r²SCAN run on low-density amorphous structure of InGaZnO4 at 4.75 grams per cubic centimetre, O atom (bonded to 1 In and 2 Ga; 3.26 Å from the defect) at an O vacancy (charge +2; the missing O was bonded to 1 In, 1 Ga and 1 Zn; nearest metals Zn at 2.0 Å, In at 2.3 Å, Ga at 2.9 Å, Zn at 3.2 Å and Ga at 3.3 Å) (remark: such values missed their lab check; a learned potential made the glass) finished: ¹⁷O QCC (C_Q) = 5.70 MHz, electric-field-gradient (EFG) asymmetry η = 0.39